Calculated properties

Within optB88-vdW//rev-vdW-DF2, AlH(CH3)2 adsorbed on Al-terminated NiAl(100) (remark: the same calculation in rev-vdW-DF2 missed its lab check on binding energies; some starts fell apart, so it may be short-lived) is found to have a Gibbs free energy change on adsorption (harmonic) at 200 °C and 10 Pa of -0.79 eV, a Gibbs free energy change on adsorption (harmonic) at 300 °C and 10 Pa of -0.52 eV and a Gibbs free energy change on adsorption (harmonic) at 400 °C and 10 Pa of -0.25 eV.